Simulation summary

## InGaZnO$_{4}$ in the amorphous phase, Zn atom (bonded to 4 O; 3.41 Å from the defect) at interstitial H (charge -1; as a hydroxyl; nearest metals Zn at 2.4 Å, Ga at 2.7 Å, In at 2.8 Å, In at 2.9 Å and Zn at 3.3 Å)
r2SCAN results
remark: not checked against measurements; a learned potential made the glass; metals trap two of the electrons, and in HSE06 such forms are almost never as stable as charge +1; includes a lasting rearrangement of the glass; without the cell's charged background, about 0.2 eV higher per unit of positive charge; with the core hole its sign may differ
initial-state Zn 1s core-level binding energy shift relative to the Zn average in the defect-free film: -0.17 eV
Zn 1s binding energy shift without final-state effects, relative to the same atom in the absence of the defect: 0.33 eV